Calculated properties

With DFT (r2SCAN), we obtain for the (100) surface of Ni3B in Cmcm (6.8 Å film) a calculated band gap of 0.00 eV. Experiment gives bulk Ni3B (Pnma) a band gap of 0 eV (a metal, no gap).
Calculations on CoFeSi (10-10) in P-62m (5.1 Å film) with r2SCAN+SOC yield a density of electronic states g(E) within roughly 0.2 eV on either side of the Fermi level of 0.772 states/eV per atom, a highest spin magnetic moment among all atomic sites of 2.783 μB and a maximum absolute m_orb over all atomic sites of 0.049 μB.
Calculations on a substitutional tungsten impurity at the hafnium site (14-fold site) in AlRu4Hf3 in R-3m (1 in 12) with DFT (r2SCAN) yield a length of lattice vector a of 4.473 Å, a cell parameter along the c axis of 21.99 Å, a mean dopant–neighbour distance over the 14 closest atoms of 2.888 Å and a relative change in volume per atom of -0.682 %.
With DFT (r2SCAN), we obtain for ZnHg2Te3 (100) in I-4m2 (6.7 Å film) a surface energy of 0.22 J m⁻².
With DFT (r2SCAN), we obtain for Cu3Co3Ta2 (010) in Cm (7.2 Å film) a magnetic moment of 0.31 μB/atom.
Calculations on a neutral Co-on-Al antisite (8-fold site) in Co2PtNi2Al3 in Cmmm (32-atom cell) with DFT (PBEsol) yield a density of electronic states g(E) within roughly 0.4 eV on either side of the Fermi level of 0.922 states/eV per atom, a spin polarization P close to the Fermi level of -16.34 %, a net magnetic moment of the simulation cell (spin only) of 5.101 μB and a highest spin magnetic moment among all atomic sites of 1.554 μB.
With DFT (PBEsol), we obtain for SnAu2In2 (10-11) in P-3m1 (10.1 Å film) a workfunction of 4.41 eV.
With DFT-LDA, we obtain for Ga2AsBi (110) in I-42d (19.1 Å film) an IP of 4.62 eV.
With r2SCAN+SOC, we obtain for the (010) surface of Y4AlSe2 in Cmcm (13.2 Å film) a density of electronic states g(E) within roughly 0.2 eV on either side of the Fermi level of 0.853 states/eV per atom.
Calculations on Ta5Ru6Cu in Immm with DFT (PBEsol) yield a density of electronic states g(E) within roughly 0.4 eV on either side of the Fermi level of 0.732 states/eV per atom, a polycrystalline shear modulus in the Voigt-Reuss-Hill approximation of 77.78 GPa, an isotropic Young's modulus in the Voigt–Reuss–Hill (VRH) scheme of 212.8 GPa, a VRH Poisson's ratio of 0.368, a polycrystalline longitudinal sound velocity of 5.064 km s⁻¹ and a speed of sound (shear waves, polycrystal) of 2.312 km s⁻¹.
Calculations on a substitutional gold impurity at the magnesium site in Mg2SrH6 in P-31m (1 in 6) with SevenNet-0 (machine-learned potential) yield a ΔE_sub of 0.36 eV.
With TM, we obtain for BiSn8Ba3 in P3m1 a density of electronic states g(E) within roughly 0.4 eV on either side of the Fermi level of 0.482 states/eV per atom.
With r2SCAN+rVV10, we obtain for a neutral nickel vacancy (site 1 of 4) in InNi8Sc3 in P3m1 (36-atom cell) a density of electronic states g(E) within roughly 0.4 eV on either side of the Fermi level of 0.772 states/eV per atom.
Calculations on a substitutional hafnium impurity at the zirconium site in ZrScP2 in R-3m (1 in 7) with OFR2 (remark: doubtful: it includes the strain energy of another functional's geometry) yield a ΔE_sub of 0.20 eV.
With DFT (r2SCAN), we obtain for a neutral platinum vacancy in SnPtTi6 in Pm-3 (32-atom cell, from the pure elements) a defect formation enthalpy ΔHf of 5.71 eV.
Calculations on Al4Mo in Cm with DFT (r2SCAN) yield a formation energy from the elements of -0.26 eV/atom.
Calculations on a (001) film of Ag4Au (about 10 Å thick ({100} on the underlying cubic axes)) with DFT (PBEsol) yield a length of lattice vector a of 2.852 Å, a mean distance to the closest neighbouring atom of 2.839 Å and a height difference Δz between the highest and lowest atoms of 8.118 Å.
Calculations on Na3Ba2CaSb2Bi in Amm2 with hybrid DFT (HSE06) yield a mean nearest-neighbour (NN) distance of calcium for a coordination number of 15 of 3.843 Å.
Calculations on Zn3CdSe3Te in P3m1 with Stillinger-Weber (force field) yield a lowest zone-centre optic mode frequency (negative when imaginary) of 44.61 cm⁻¹.
Calculations on AuBa2P in R-3m with DFT (PBEsol) yield an elastic stiffness c33 of 34.44 GPa, an elastic stiffness c44 of 22.16 GPa, a VRH Poisson's ratio of 0.286, a polycrystalline longitudinal sound velocity of 2.870 km s⁻¹, a speed of sound (shear waves, polycrystal) of 1.570 km s⁻¹ and an elastic-constant Debye temperature TD of 159.7 K.
With MS-B86bl, we obtain for InRu3Sc2 in Cmmm (remark: doubtful: it includes the strain energy of another functional's geometry) a formation energy from the elements of -0.33 eV/atom.
With DFT (r2SCAN), we obtain for a neutral nitrogen interstitial in Pd5RuNb2 in Pbam (32-atom cell) a density of electronic states g(E) within roughly 0.4 eV on either side of the Fermi level of 0.492 states/eV per atom.
With r2SCAN+SOC, we obtain for a substitutional indium impurity at the magnesium site in PdPtZrMg in F-43m (1 in 8) a ΔE_sub of 0.15 eV.
Calculations on GaScMg (010) in Pnma (8.7 Å film) with DFT (PBEsol) yield a surface energy of 1.35 J m⁻².